Computed values

SiH₃ adsorbed on hydroxylated monoclinic HfO₂(1̄11) with 2.3 × 10¹⁴ terminal and 2.3 × 10¹⁴ bridging OH per cm², coverage 0.76 per nm², intact by HSE06-D3//r2SCAN+rVV10 (remark: not checked against measurements) -> adsorption energy (negative if bound) -1.22 eV
amorphous Si₃N₄ with 4.3 NH₂ and 4.3 NH per 100 Å² of surface, reaction [C6H4N3]* + Hf(NMe2)4 → NMe2* + [C6H4N3]Hf(NMe2)3 (Hf(NMe2)4 = tetrakis(dimethylamido)hafnium) at a full inhibitor layer of benzotriazole (bound by benzotriazole + NH2* → C6H4N3* + NH3; 3.4 per nm²), less one molecule per cell,, 1.16 nm² cell, gas at 10 Pa by transition-state theory on optB88-vdW//r2SCAN+rVV10 (remark: not checked against measurements; from a constrained structure, not a true saddle; its edge-sharing tetrahedra may be unusually reactive; one patch of a glass that a learned potential made; the slab has a lower form; the top may be a constrained point on the way into the layer; with estimated vibrations) -> log10 k_fwd (k_fwd in s⁻¹, adsorbed reactant) at 250 °C -9.4
the reaction CH3NHCH2* → CH3NHCH* + H* on W(110) by optB88-vdW//rev-vdW-DF2 (remark: not checked against measurements) -> reaction energy at infinite separation of the adsorbed species -0.37 eV
O-vacancy defect in a sandwich of Ru(0001), amorphous HfO₂ and Ru(0001), 5.2 Å from the electrode's outer plane at interface 2, in the amorphous HfO2, at a site bonded to 3 Hf, 10.5×10¹³ per cm² by r2SCAN (remark: one site in one model) -> charge state of the defect when the electrode sets the Fermi level 2 e, change in the electrode's Bader electron count caused by the defect 0.77, shortest distance between Hf atoms across the vacancy 3.41 Å
amorphous SiO₂ with a surface OH density of 4.1 nm⁻², etch step (*O)3Si(OH) + H2O(g) + H2O(g) → (*O)2Si(OH)2 + *OH + H2O(g) (H2O breaking the Si-O back bond, with a second H2O as the proton's relay), at the Si that starts bonded to O at 1.60, O at 1.63, O at 1.64 and O at 1.64 Å, whose 1.64 Å bond breaks, 1.45 nm² cell by transition-state theory on HSE06-D3(BJ)//r2SCAN+rVV10 (remark: r2SCAN+rVV10 missed its lab check on barriers; a higher saddle may lie on the way; one patch of a glass that a learned potential made; one site of one small amorphous model; the surface is metastable, as it has a lower form) -> log₁₀ of the surface reaction rate constant k (s⁻¹) from the adsorbed state at 25 °C -13.9, log₁₀ of the surface reaction rate constant k (s⁻¹) from the adsorbed state at 250 °C -3.2, log₁₀ of the surface reaction rate constant k (s⁻¹) from the adsorbed state at 600 °C 2.4
amorphous Al₂O₃ with 7.2 OH/nm², reaction O-H* + MoO2Cl2 → O-MoO2Cl* + HCl at a full inhibitor layer of butyl(dimethylamino)dimethylsilane (bound by SiMe2(nBu)(NMe2) + H* → SiC6H15* + C2H7N; 2.7 per nm²), less one molecule per cell,, 1.11 nm² cell by rev-vdW-DF2//r2SCAN+rVV10 (remark: not checked against measurements; one patch of a glass that a learned potential made; the reference layer relaxed to a lower form; the slab has a lower form) -> TS energy relative to separated reactants 0.10 eV, activation barrier from the adsorbed state 0.84 eV, ΔEr for forming the adsorbed products from the non-interacting reactants -0.41 eV, overall reaction energy, separated reactants to separated products -0.20 eV
Ti-doped wurtzite GaN with Ti on 18.8% of cation sites and charge-compensating vacancies on 6.25% of cation sites, stress-free, one quasi-random Ga36Ti9N48 cell, uniform polarization reversal through the layered hexagonal structure by HSE06 on r2SCAN+rVV10 geometries -> calculated Eg (at the transition state) 2.83 eV
silicon-I, substitutional Pd atom neighboring the H interstitial, net spin 0 μB at charge +1 and 1 μB at charge 0 by DD-r2SCAN (remark: the carrier changes its orbital on the way; from an extrapolated curve; such barriers missed their lab check, and real ones can be far lower) -> classical barrier for electron capture at charge state +1 (configuration-coordinate diagram) 1.40 eV
the first transition state in the aqueous cleavage of the Zn-O bond of Zn(OH)(H2O)2-OZn(OH)(H2O)2 (a cluster model of an oxide of In, Ga, Zn or Sn, such as IGZO or ITO) by HF2⁻ with NH4⁺, 3 further explicit waters, etchant at 1 mol/L, its parts already together, a path on which the metal first binds the new group; at this point: Zn-F forms by B3LYP-D4/C-PCM -> Zn–O distance to the leaving group 1.979 Å, imaginary frequency (absolute value) 105 cm-1, bond-forming Zn–F distance 2.440 Å, angle θ between the incipient bond and the bond to the leaving group (LG) 90 degrees
amorphous InGaZnO4 (cooled at 3 K/ps), In atom (bonded to 5 O; to 6 O without the defect; 2.96 Å from the defect) at interstitial H (charge +1; as a hydroxyl; nearest metals Ga at 2.5 Å, Ga at 2.5 Å, In at 2.7 Å, In at 2.7 Å and In at 3.0 Å) by r2SCAN (remark: such values missed their lab check, which had only other elements; a learned potential made the glass) -> ¹¹⁵In quadrupolar coupling constant C_Q -306 MHz, asymmetry parameter η of the electric field gradient tensor 0.17
SiHMe3 adsorbed on a free monolayer of WSe2, coverage 0.66 per nm², intact by ωB97M-V//r2SCAN+rVV10 (remark: not checked against measurements) -> adsorption energy (negative if bound) -0.42 eV
gaseous ZnMe(iPr), name: isopropyl(methyl)zinc by PBE0-D3(BJ)//ωB97X-D3(BJ) -> first vertical ionization energy 8.41 eV
dissociative ionization of gaseous SeO₂(OH) by electron impact to give SeO₂ + OH⁺ + 2 e⁻ by CCSD(T)//ωB97X-D3(BJ) (remark: not checked against measurements) -> thermodynamic energy threshold E_thr at 0 K 13.86 eV
CuAu-I ordered InGaAs₂, antisite In on the As sublattice, In and Ga in alternate (001) planes (the real alloy is mostly random), charge 0, atom: As with 2 Ga at 2.51 Å and 2 In at 2.69 to 2.74 Å, 3.9 Å from the defect by HSE06 ΔSCF on r2SCAN geometries (remark: such values missed their lab check; one k-point can split like atoms by about 0.3 eV) -> As 3d core-level shift relative to the perfect crystal 0.14 eV
gas-phase reaction MoO2HCl → MoO2 + HCl by PBE0-D3(BJ) (remark: not checked against measurements) -> reaction enthalpy at 298 K 302.4 kJ mol⁻¹, reaction entropy ΔSr (298 K, 1 bar) 148 J/(mol K)
reaction V(SiH₃)₃(g) + e⁻ → V(SiH₃)₂(g) + SiH₃⁻(g) by ωB97M-V//ωB97X-D3(BJ) (remark: not checked against measurements) -> thermodynamic energy threshold E_thr at 0 K 0.09 eV
O-vacancy defect in an a-In-Zn-O film composition of In:Zn = 1:2 (atomic), Fermi level at the conduction band minimum, against ½O2 by DD-PBE0 (remark: a learned potential made the glass; not checked against measurements) -> standard deviation over samples of the lowest formation energy plus long-range migration barrier, charge +2 0.32 eV
atomic fluorine on Ni-terminated delta-Ni₂Si(100) (axes b < a < c), 1.05 nm² cell by rev-vdW-DF2 (remark: not checked against measurements) -> integral formation energy per adsorbate at 1.0 nm⁻², referred to gaseous F₂ -3.53 eV, integral formation energy per adsorbate at 3.8 nm⁻², referred to gaseous F₂ -3.49 eV
wurtzite gallium(III) nitride, B substituting for N by G0W0@r2SCAN + r2SCAN relaxation energies (remark: the host's gap may be too narrow; not converged with the cell's size; not checked against measurements) -> trap level Et − Ev (2-/-) 2.56 eV
silicon carbide in F4̄3m, in tension along [100], other stresses relaxed by r2SCAN -> lowest phonon frequency at 30% tensile strain (small-supercell wavevectors, translational modes excluded, negative if imaginary) 5.38 THz
Ba + Pb system (two neutral atoms in free space), lowest electronic state found, spin-unrestricted by scalar-relativistic PBE0 (remark: unlike r2SCAN's) -> Nα − Nβ at R = 0.7 Å 4
Σ77 (645)[11-2] symmetric tilt grain boundary in CsCl-type NiAl by RPBE (remark: not checked against measurements; a lower structure may exist; the cut leaves faces that lie above the crystal's plain ones; may depend on the cell's size) -> W_sep 2.93 J/m²
H interstitial near the amorphous Al₂O₃/amorphous InGa₃Zn₂O₈ interface, 0.6 Å into the amorphous InGa3Zn2O8 from interface 1, bonded to 1 O at charge +1, bonded to 1 Zn at charge -1 by HISS (remark: one site in one model; its depth differs with its charge; the same calculation in HSE06 missed its lab check) -> effective Hubbard correlation energy U of the defect at charge 0 -4.03 eV
uncovered (110) surface of TiO₂ in the rutile structure, etch step CH2F2(g) → CH2F (on 1 O and 1 Ti) + F (on 1 Ti) (CH2F2 breaking its C-F bond), 1.15 nm² cell by r2SCAN+rVV10 (remark: not checked against measurements; sensitive to the slab's thickness) -> activation energy from the adsorbed state 1.54 eV, TS energy relative to separated reactants 0.72 eV, activation barrier in the reverse direction 2.74 eV, overall barrier height, max(Ej − Ei) for state j after state i 1.54 eV